{"compound": "β-Si3N4 (0001) facet functionalized with NH2 at 6.0/nm² and NH at 6.0/nm²", "system": "surface N atom (bonded to 3 Si, and to Ru of the adsorbate; 1.1 Å below the adsorbate-free surface's top heavy atom) beside the adsorbed product of the step N-H* + Ru(EtCp)2 → N-Ru(EtCp)* + EtCpH, adsorption density 0.67 nm⁻²", "method": "HSE06 ΔSCF on r2SCAN+rVV10 geometries", "remark": "its lab check passed, but had no case like this; the product may have lower forms", "EB(N 1s) (adsorbate-free surface E_vac = 0, calibrated to one experimental line) [eV]": 400.99, "binding energy offset of the nitrogen 1s photoemission peak from the substrate's own peak [eV]": 0.55}
{"compound": "dehydrated amorphous SiO2 surface exposing strained silicon atoms and bearing 1.4 free OH groups per square nanometer", "system": "N atom (in C6H18MoN3; bonded to 2 C and Mo; one of 3 alike) of reacted Mo(NMe2)4 (split into C6H18MoN3 (on O) and C2H6N (on Si)), adsorption density 0.69 nm⁻²", "method": "PBEsol ΔSCF on r2SCAN+rVV10 geometries", "remark": "its lab check passed, but had no case like this; one small patch, and a learned potential made the glass; the surface is metastable, as it has a lower form; other products may be lower", "EB(N 1s) (adsorbate-free surface E_vac = 0, calibrated to one experimental line) [eV]": 403.52}